formula	space group	system	theory	remark	result
La2YSe3	Immm	-	AM05	-	electronic density of states near the Fermi level (within about 0.4 eV) 0.533 states/eV per atom
ordered Na2Zn0.5Cd0.5S2	I222	(001) facet, film thickness 16.3 Å	HSE06@PBE	-	computed band gap 3.12 eV
Fe2CoNi	Pmmm	(110) facet, film thickness 3.9 Å	LDA	-	electronic density of states near the Fermi level (within about 0.2 eV) 1.055 states/eV per atom; spin polarisation in the vicinity of the Fermi level -49.81 %; highest spin moment of any atom 2.589 Bohr magnetons
galena (lead sulfide)	Fm-3m	tellurium substitutional on sulfur (Te(S)), on 1 of 16 sublattice sites	PBEsol	doubtful: it includes the strain energy of another functional's geometry	substitutional energy 0.80 eV
ordered BiSbSe0.5S1.5Te	Pm	sheet, 2L	PBE+D3(BJ)	doubtful	ionization potential (IP) 5.42 eV
ordered In0.25Ga0.25Al0.5N	P-42m	neutral vacant indium site (Va(In)), 32-atom supercell, elemental reference states	r2SCAN	-	defect formation energy 5.77 eV
MnBi2S2Te2	R3m	sheet, 1 layer thick	rev-vdW-DF2	-	highest spin moment of any atom 4.203 Bohr magnetons
BiSb3SeTe5	Cm	(010) facet, film thickness 6.4 Å	PBE	-	conduction band minimum below the vacuum level 4.57 eV
SnSSe	C2/m	sheet, 1 layer thick	PBE+D3(BJ)	-	ionization potential (IP) 6.13 eV
In2Ga6P6AsSb	Cm	-	PBE	-	atomic volume 23.6 Å³/atom
titanium nitride	-	(001) facet, film thickness 6.3 Å	r2SCAN	-	surface energy 1.47 J/m²
arsenic trisulfide	P2_1/c	sheet, 2L	HSE06	-	ionization potential (IP) 6.29 eV
manganese bismuth	P6_3/mmc	(11-20) facet, film thickness 6.5 Å	PBE	-	average distance from each atom to its closest neighbor 2.824 Å; film thickness measured between the outermost atomic centers 4.338 Å; shortest interatomic distance 2.779 Å
Cu2Bi2Al2S3Cl8	P6_3/m	sheet, 2L	PBE+D3(BJ)	-	conduction-band effective mass 0.50 m0
ordered Ge0.5Si0.5O2	C222_1	(110) facet, film thickness 15.2 Å	PBE	-	ionization potential (IP) 8.24 eV
indium(III) telluride	R-3m	sheet, 1 layer thick	PBE+D3(BJ)	-	cleavage energy E_cl 0.54 J/m²
HfGeN2O	Cc	(010) facet, film thickness 12.5 Å	PBE	-	average distance from each atom to its closest neighbor 1.827 Å; film thickness measured between the outermost atomic centers 11.93 Å; shortest interatomic distance 1.757 Å
TaMoS2Te2	P-6m2	Ga substituting for Mo, 1 in 4	PBEsol	doubtful: it includes the strain energy of another functional's geometry	substitutional energy 3.25 eV
Hf2Zr2CN3	R3m	(11-20) facet, film thickness 6.4 Å	r2SCAN	-	workfunction 3.15 eV
alpha-vanadium pentoxide	-	sheet, 1 layer thick	PBE+D3(BJ)	-	average distance from each atom to its closest neighbor 1.701 Å; vertical distance between the top and bottom atoms 4.422 Å; cell length a 3.570 Å; b-axis length 11.31 Å
In3P2As	Imm2	-	PBE0	-	computed direct band gap 1.593 eV
NbW3	Cmmm	(010) surface, 4.5 Å film	PBE	doubtful: it includes the strain energy of another functional's geometry	surface energy 3.00 J/m²
CdSnCl4	C2/m	sheet, 1 layer thick	rev-vdW-DF2	-	cleavage energy E_cl 0.19 J/m²
titanium	-	(0001) film, ~9 Å thick, outermost Ti replaced by Nb	PBE	-	electronic density of states near the Fermi level (within about 0.2 eV) 1.766 states/eV per atom